Computed values

Formula, Symmetry, System, Method, Remark, ZPE-uncorrected E_bind(Cl_i–vacancy) with attraction taken as positive [eV], "E_b(Cl–vacancy) for interstitial Cl (positive = bound, incl. r²SCAN ZPE) [eV]"
NbAl3, I4/mmm, "Cl trapped at a vacancy of Nb, Cl next to 8 Al", r2SCAN+rVV10 on rescaled r2SCAN geometries, not checked against measurements, 4.79, 4.81
ZrSi2 (zirconium silicide), "Cmcm, orthorhombic", "chlorine trapped by the silicon vacancy, energetically most favorable Si site, Cl adjacent to 10 Si and 4 Zr", r2SCAN+rVV10 on rescaled r2SCAN geometries, not checked against measurements; includes the vacancy's move to another kind of site, 3.69, 3.70
IrSi, Pnma, "Cl trapped at a vacancy of Si, Cl next to 6 Ir and 2 Si", RPBE on rescaled r2SCAN geometries, "not checked against measurements; the small cell strains the interstitial, raising its energy", 4.19, 4.22
Ti2CN, I41/amd, "Cl trapped at a vacancy of C, Cl next to 6 Ti and 5 N and 7 C, one N atom moved from its own site to a site of C", PBEsol on rescaled r2SCAN geometries, "not checked against measurements; the lowest interstitial has a host atom off its site, which may take a high barrier to reach; in the undisturbed crystal it would dissolve less, bind to vacancies much more strongly and perhaps move faster; the small cell strains the interstitial, raising its energy; the lone vacancy reconstructs, with one N atom moved from its own site to a site of C", 5.41, 5.41